We ran DFT (LDA) on rhombohedral Li4ZnN2 (11-20) [R-3m, no. 166] (5.4 Å film) and found that its theoretical smallest direct gap is 1.106 eV.
We ran DFT-PBEsol on trigonal CoNiCu2 [P3m1, no. 156] and found that its lattice constant a is 2.476 Å and its lattice constant c is 16.30 Å.
When tetragonal Co2Al3 (001) [I4/mmm, no. 139] (14.1 Å film) is calculated with DFT-PBEsol, the surface energy is 1.5 J/m2.
When orthorhombic TiRu3P2 (010) [Pmc2_1, no. 26] (13.6 Å film) is calculated with DFT-HSE06 (remark: doubtful: it includes the strain energy of another functional's geometry), the surface energy is 2.5 J/m2.
We ran DFT-PBEsol on vanadium-site Ta (Ta_V) in tetragonal Mg2VRh5B2 [P4/mbm, no. 127] (1 in 4) and found that its density of states within about 0.4 eV of the Fermi level is 0.387 states/eV per atom, its spin polarisation near the Fermi level is 16.54 %, its net spin moment of the cell is 1.513 μB and its largest spin moment on one atom is 0.540 μB.
We ran DFT-r2SCAN on monoclinic Mg2Sc2MnS6 (110) [C2/m, no. 12] (10.4 Å film) and found that its theoretical band gap is 1.5 eV.
When neutral antisite Hf on the Ir sublattice (Hf_Ir) (11-fold site) in hexagonal HfIr6Si4 [P-6m2, no. 187] (33-atom cell) is calculated with vdW-DF-cx, the density of states within about 0.4 eV of the Fermi level is 0.372 states/eV per atom.
When a neutral Cu-on-Ca antisite in Ca2Cu2PAs [P-6m2] (24-atom cell, from the pure elements) is calculated with DFT-r2SCAN, the formation energy is 3.6 eV.
We ran DFT-PBEsol on a (10-10) film of Mn3Ga (about 9 Å thick, with In for the outermost Ga) (remark: doubtful) and found that its mean distance to the nearest neighbour is 2.422 Å, its height between the outermost atoms is 8.451 Å and its distance from a replaced site to the nearest atom of the rest of the film is 2.663 Å.
We ran HSEsol on a (100) film of CaZn2GaAl (about 10 Å thick ({100} on the underlying tetragonal axes), with In for the outermost Al) and found that its theoretical band gap is 0.0 eV.
We ran rVV10 on a sheet of Zr3S2Se4 [C2/m] (3 layers) (remark: doubtful) and found that its electron effective mass is 0.44 m_e.
When a sheet of CoFCl [P21/m] (1 layer) is calculated with DFT-HSE06, the electron effective mass is 7.65 m_e.